| Formula | Space group | System | Functional | Remark | Result |
|---|---|---|---|---|---|
| ordered Hg$_{0.5}$Mg$_{0.5}$S$_{0.75}$Te$_{0.25}$ | P4mm | on the lattice of Hg2Cd2S3Te | r2SCAN-L | - | DOS near E$_{F}$ (about ±0.2 eV) 0.171 states/eV per atom |
| CNTi$_{2}$ | C2/m | - | vdW-DF-cx | - | DOS near E$_{F}$ (about ±0.2 eV) 0.329 states/eV per atom |
| ordered SrAgP$_{0.5}$Sb$_{0.5}$ | P$\bar{6}$m2 | +4.5% biaxial strain in the (10-10) plane | BEEF-vdW | - | DOS near E$_{F}$ (about ±0.2 eV) 0.053 states/eV per atom |
| Mn3PdNi4 | Pmm2 | - | DFT (PBEsol) | not the ground state; doubtful | DOS near E$_{F}$ (about ±0.2 eV) 1.437 states/eV per atom; near-E$_{F}$ spin polarization 7.17 %; largest on-site spin moment 2.744 Bohr magnetons |
| CGe$_{2}$Ni$_{2}$Y$_{2}$ | C2/m | at 16 GPa | r2SCAN meta-GGA | - | DOS near E$_{F}$ (about ±0.2 eV) 0.629 states/eV per atom |
| Be$_{2}$Mg$_{2}$Te$_{5}$Zn | R3m | at 0.5 GPa | mBEEF | - | DOS near E$_{F}$ (about ±0.2 eV) 0.228 states/eV per atom |
| S$_{4}$Sc$_{3}$ | C2/m | - | r2SCAN meta-GGA | - | DOS near E$_{F}$ (about ±0.2 eV) 0.298 states/eV per atom |
| AgSbTe2 | R-3m | - | WC | - | DOS near E$_{F}$ (about ±0.2 eV) 0.271 states/eV per atom; average Fermi velocity 6.998 10⁵ m/s; isotropic shear modulus μ (Hill approximation) 23.70 GPa; modulus of elasticity (Hill average) 63.59 GPa; total energy with respect to the Amm2 structure -71.97 meV atom⁻¹; Poisson's ratio ν$_{H}$ in the Hill approximation 0.342 |
| Cr$_{2}$PdTe$_{6}$ | P$\bar{3}$1m | at 2 GPa | OFR2 | - | DOS near E$_{F}$ (about ±0.2 eV) 0.401 states/eV per atom; near-E$_{F}$ spin polarization 31.40 %; largest on-site spin moment 2.814 Bohr magnetons |
| C$_{4}$Cr$_{3}$Nb | Pm$\bar{3}$m | -3% biaxial strain in the (001) plane | r2SCAN meta-GGA | - | DOS near E$_{F}$ (about ±0.2 eV) 0.529 states/eV per atom; near-E$_{F}$ spin polarization 72.69 %; largest on-site spin moment 2.038 Bohr magnetons |
| infinite-layer LaNiO$_{2}$ | - | - | AM05+U | - | DOS near E$_{F}$ (about ±0.2 eV) 0.314 states/eV per atom; average Fermi velocity 4.871 10⁵ m/s |
| CoPd$_{2}$Si$_{4}$Ti$_{2}$ | P$\bar{3}$m1 | -0.8% uniaxial strain along [11-20] | r2SCAN meta-GGA | - | DOS near E$_{F}$ (about ±0.2 eV) 0.570 states/eV per atom; ΔE vs. the undeformed cell 0.336 meV atom⁻¹; σ (uniaxial, tension positive) -1.014 GPa |
| Ba$_{2}$BiI | P4/mmm | - | HSE06 hybrid DFT | - | DOS near E$_{F}$ (about ±0.2 eV) 0.081 states/eV per atom |
| NiAs-type TeTi | - | - | OFR2 | - | DOS near E$_{F}$ (about ±0.2 eV) 0.704 states/eV per atom; average Fermi velocity 2.093 10⁵ m/s |
| PdPt$_{2}$Sb$_{2}$ | R$\bar{3}$m | - | revTPSS | - | DOS near E$_{F}$ (about ±0.2 eV) 0.366 states/eV per atom |
| Hf$_{2}$LaMg$_{3}$ | P4/mmm | - | mBEEF | doubtful | DOS near E$_{F}$ (about ±0.2 eV) 0.988 states/eV per atom |
| BaSrCaLaTe4 | P2/m | - | rSCAN | - | DOS near E$_{F}$ (about ±0.2 eV) 0.339 states/eV per atom |
| BiPd$_{5}$Zn | P4/mmm | - | DFT-LDA | - | DOS near E$_{F}$ (about ±0.2 eV) 0.543 states/eV per atom |
| Al$_{3}$Pt$_{2}$ | P$\bar{3}$m1 | -1.2% uniaxial strain along [0001] | DFT (PBEsol) | - | DOS near E$_{F}$ (about ±0.2 eV) 0.177 states/eV per atom; ΔE vs. the undeformed cell 1.952 meV atom⁻¹; σ (uniaxial, tension positive) -3.334 GPa |
| SrCuTiH6 | F-43m | - | DFT (PBEsol) | - | DOS near E$_{F}$ (about ±0.2 eV) 0.822 states/eV per atom; near-E$_{F}$ spin polarization 85.22 %; largest on-site spin moment 0.696 Bohr magnetons |
| GeNi$_{2}$ | P$\bar{6}$2m | - | HISS+SOC | doubtful | DOS near E$_{F}$ (about ±0.2 eV) 0.186 states/eV per atom |
| TaS2 | R-3m | -3% uniaxial strain along [11-20], other dimensions held | BEEF-vdW | - | DOS near E$_{F}$ (about ±0.2 eV) 0.497 states/eV per atom; average Fermi velocity 5.180 10⁵ m/s; ΔE vs. the undeformed cell 9.576 meV atom⁻¹; σ (uniaxial, tension positive) -4.888 GPa |
| Nb$_{3}$Ru$_{4}$Zn | R$\bar{3}$m | - | N12 | - | DOS near E$_{F}$ (about ±0.2 eV) 0.617 states/eV per atom |
| AuCdGa$_{2}$ | Cmcm | - | r2SCAN+SOC | - | DOS near E$_{F}$ (about ±0.2 eV) 0.301 states/eV per atom |